LAK on r2SCAN geometries run on amorphous-phase InGaZnO4, O atom (bonded to 1 In, 1 Ga and 2 Zn; 3.52 Å from the defect) at an O vacancy (charge 0; the missing O was bonded to 2 In and 1 Zn; nearest metals Zn at 1.7 Å, In at 1.8 Å, In at 2.2 Å, Zn at 2.7 Å and Zn at 3.1 Å) (remark: such values missed their lab check; a learned potential made the glass) finished: ¹⁷O C_Q = -2.63 MHz